Simulation summary

Compound  Symmetry  System  Method  Ionization potential [eV]  experiment
CaMg5Se6  C2/m, monoclinic  (131) surface, CaMg5Se5 termination above Se, from the bulk band edges  r2SCAN  5.19  -
hafnon (hafnium orthosilicate)  -  (101) surface, Hf termination above 2 O, from the bulk band edges  HSE06  7.21  -
sodium hydroxide  P21/m, monoclinic  (110) surface, H termination above NaO, from the bulk band edges  r2SCAN+rVV10  4.08  -
HfGe2F8  C2/m, monoclinic  (001) surface, Ge termination above F, from the bulk band edges  HSE06  7.81  -
Ba2Ta6O15(TeO3)2  C2/m, monoclinic  (001) surface, a half layer of O termination above Ba, from the bulk band edges  r2SCAN  5.99  -
Li2Ag4P6O18·2H2O  P-1, triclinic  (101) surface, H termination above a half layer of O, Li, AgH, O and O, from the bulk band edges  HSE06  6.42  -
Y3GaO6  Cmc21, orthorhombic  (010) surface, 2 O termination above O and 3 Y, from the bulk band edges  r2SCAN  7.21  -
zincblende aluminum nitride  -  (110) surface, AlN termination above AlN, from the bulk band edges  HSE06  6.88  AlN (P63mc): ionisation energy 9.5 eV (air-exposed epitaxial film, unchanged after sputter and anneal, synchrotron ARUPS)
strontium gallium tantalate  I4/m, tetragonal  (101) surface, a half layer of Ga termination above O, from the bulk band edges  r2SCAN  5.06  -
sulvanite-type copper niobium sulfide  -  (100) surface, a half layer of Cu termination above 2 S, from the bulk band edges  HSE06  5.29  -
LaSb3O9  Cmcm, orthorhombic  (110) surface, a half layer of O termination above a half layer of Sb, a half layer of O and 2 O, from the bulk band edges  HSE06  8.45  -
La2PtO2  I4/mmm, tetragonal  (103) surface, O termination above La, from the bulk band edges  r2SCAN  3.76  -
Ba3P6O6N8  P-3, trigonal  (10-10) surface, P termination above O, from the bulk band edges  HSE06  5.73  -
Ca2SiF8  C2/m, monoclinic  (010) surface, 2 F termination above Ca2SiF4, from the bulk band edges  HSE06  9.85  -
Sr(XeF2)3(PF6)2  C2/m, monoclinic  (100) surface, 3 F termination above F, 2 Xe, F, 2 Xe, F (out of 3 F) and F, from the bulk band edges  HSE06  9.72  -
Al2AsP  I-42d, tetragonal  (001) surface, a half layer of Al termination above AsP, from the bulk band edges  r2SCAN  5.65  -
Mg2Nb2O7  C2/m, monoclinic  (021) surface, O termination above O, from the bulk band edges  HSE06  9.44  -
Ca2TiO4  Fddd, orthorhombic  (111) surface, Ca termination above O, from the bulk band edges  r2SCAN  4.55  -
silver(I) phosphate  I-42m, tetragonal  (112) surface, O termination above Ag3P, from the bulk band edges  HSE06  7.30  -
Mg3CdTe4  P-4m2  (114) surface, ending in Mg3CdTe4 over Mg3CdTe4, from the bulk band edges  HSE06  6.19  -
HZO  P-1, triclinic  (001) surface, O termination above O and Zr, from the bulk band edges  r2SCAN  7.54  -
gamma-manganese monosulfide  P63mc, hexagonal  (11-20) surface, MnS termination above MnS, from the bulk band edges  r2SCAN  6.14  -
AgSCN  C2/c  (11-1) surface, ending in S over AgC, from the bulk band edges  HSE06  6.24  -
AuSnF6  P-1, triclinic  (010) surface, F termination above F and F, from the bulk band edges  HSE06  9.52  -
gallium monoxide  Imm2, orthorhombic  (010) surface, Ga termination above 2 O, from the bulk band edges  HSE06  6.65  -
AgCuAl2O4  P-6m2, hexagonal  (10-10) surface, AgO2 termination above 2 Al, from the bulk band edges  r2SCAN  4.84  -
SrMo2O2(P2O7)2  P21/c, monoclinic  (001) surface, O termination above O, P and O, from the bulk band edges  HSE06  8.29  -
CsOH·2H2O  Pca21, orthorhombic  (010) surface, O termination above H, from the bulk band edges  HSE06  6.79  -
Nb2RuPtSn2  I-42d, tetragonal  (001) surface, RuPt termination above Nb2Sn2, from the bulk band edges  HSE06  4.76  -
La6OsI10  P-1, triclinic  (010) surface, I termination above I and LaI, from the bulk band edges  r2SCAN+rVV10  4.07  -
stannite Cu2CdSnTe4  -  (110) surface, Cu2Te2 termination above CdSnTe2, from the bulk band edges  HSE06  5.60  -
NaAu(CN3S2)2·3H2O  P-1, triclinic  (010) surface, H termination above H and O, from the bulk band edges  HSE06  5.87  -